First-principles data

Crystal; Case; Method; Remark; Energy change on moving the solute from a substitutional site in bulk RuAl to the segregation site [eV]
P on the Al site at the coincidence interface between RuAl(110) and N-terminated TiN(111); substitutional at the most loosely packed Al site, 1.64 nm² per solute, 13:21 supercell matching, rotation 11.3°, in-plane strain in TiN of 1.7% and -1.2%; r2SCAN; "not checked against measurements; an idealized interface, with no sites tried inside the TiN"; 0.36